CuZnO(AsO4) in Pnnm by r²SCAN => electron effective mass along the a axis 5.0 m_0, c-axis electron effective mass 5.9 m_0, effective electron mass in the b direction 31 m_0
CsRb$_{2}$PaO$_{4}$ in No. 12 by r²SCAN => effective electron mass in the b direction 1.1 m_0, m$_{e}$* at 22° from [10$\bar{1}$] 1.7 m_0, m$_{e}$* at 10° from [101] 5.3 m_0
NaTlAgCl$_{3}$ in No. 11 by r²SCAN+rVV10 => effective mass m$_{n}$* for electrons 6° away from the c axis 0.54 m_0, effective electron mass in the b direction 0.66 m_0, m$_{e}$* (6° from a*) 2.7 m_0
C$_{12}$H$_{11}$ClN$_{4}$O$_{2}$Pd in No. 12 by r²SCAN+rVV10 => effective mass m$_{n}$* for electrons 7° away from the c axis 2.4 m_0, effective electron mass in the b direction 4.0 m_0, m$_{e}$* (7° from a*) 17 m_0
PbFeNpO$_{6}$ in No. 163 by r²SCAN+U => conduction-band effective mass parallel to the ab plane 48 m_0, c-axis electron effective mass 43 m_0
CuGaSeS in No. 24 by r²SCAN => c-axis electron effective mass 0.14 m_0, electron effective mass along the a axis 0.14 m_0, effective electron mass in the b direction 0.15 m_0
Cs$_{6}$OS$_{2}$ in No. 14 by r²SCAN+rVV10 => m$_{e}$* at 6° from a 0.50 m_0, electron mass transverse to that direction 0.46 m_0
Ba2AgInO4 in P4/mmm by r²SCAN => conduction-band effective mass parallel to the ab plane 0.42 m_0, c-axis electron effective mass 0.24 m_0
C$_{6}$H$_{12}$ClNO$_{2}$ in No. 4 by r²SCAN+rVV10 => effective electron mass in the b direction 5.4 m_0, m$_{e}$* at 5° from a 14 m_0
Fe$_{9}$Ti$_{7}$O$_{24}$ in No. 1 by r²SCAN+U => m$_{e}$* at 3° from [101] 49 m_0
RbHfSe2F in P21/m by r²SCAN+rVV10 => effective electron mass in the b direction 0.23 m_0, c-axis electron effective mass 5.8 m_0
malayaite (CaSnSiO$_{5}$) by r²SCAN => effective mass m$_{n}$* for electrons 5° away from the c axis 0.41 m_0, effective electron mass in the b direction 0.46 m_0, m$_{e}$* (5° from a*) 0.47 m_0
LaIrSi in No. 129 by r²SCAN => conduction-band effective mass parallel to the ab plane 0.61 m_0, c-axis electron effective mass 0.39 m_0
RbAsF$_{4}$ in No. 4 by r²SCAN => effective electron mass in the b direction 0.67 m_0, m$_{e}$* at 6° from a 7.7 m_0, electron effective mass at 6° from c* 12 m_0
platinum(II) sulfate (PtSO$_{4}$) in No. 9 by r²SCAN+rVV10 => effective electron mass in the b direction 0.91 m_0, electron effective mass along the a axis 0.91 m_0
Cs$_{2}$CuHgF$_{6}$ in No. 139 by r²SCAN => conduction-band effective mass parallel to the ab plane 2.3 m_0, c-axis electron effective mass 3.9 m_0
Ba$_{4}$PoSe$_{3}$ in No. 47 by r²SCAN+rVV10 => effective electron mass in the b direction 0.39 m_0, electron effective mass along the a axis 0.45 m_0, c-axis electron effective mass 0.46 m_0
AgCoF$_{3}$ in No. 167 by r²SCAN+U => conduction-band effective mass parallel to the ab plane 0.46 m_0, c-axis electron effective mass 0.52 m_0
dibismuth trisulfate (Bi$_{2}$(SO$_{4}$)$_{3}$) in No. 15 by r²SCAN => effective mass m$_{n}$* for electrons 10° away from the c axis 1.2 m_0, effective electron mass in the b direction 1.4 m_0, m$_{e}$* (10° from a*) 8.4 m_0
Gd$_{3}$Y$_{13}$O$_{24}$ in No. 1 by r²SCAN => m$_{e}$* at 8° from [110] 0.65 m_0, electron mass transverse to that direction 0.64 m_0
Na$_{7}$Al$_{2}$Sb$_{5}$ in No. 11 by r²SCAN+rVV10 => effective electron mass in the b direction 0.13 m_0, m$_{e}$* at 4° from [10$\bar{1}$] 0.79 m_0, m$_{e}$* at 8° from [101] 3.0 m_0
SrAsS$_{3}$ in No. 1 by r²SCAN+rVV10 => m$_{e}$* at 3° from [011] 0.59 m_0, m$_{e}$* at 17° from [1$\bar{1}$1] 1.4 m_0, m$_{e}$* at 24° from a 3.0 m_0
C$_{18}$H$_{12}$CuKN$_{2}$O$_{2}$ in No. 2 by r²SCAN+rVV10 => m$_{e}$* at 2° from a 2.8 m_0, electron effective mass at 16° from c* 17 m_0, effective mass of electrons at an angle of 18° to the crystallographic b axis 34 m_0
C$_{2}$H$_{8}$N$_{6}$O$_{2}$ in No. 33 by r²SCAN+rVV10 => effective electron mass in the b direction 1.4 m_0, c-axis electron effective mass 3.9 m_0, electron effective mass along the a axis 5.4 m_0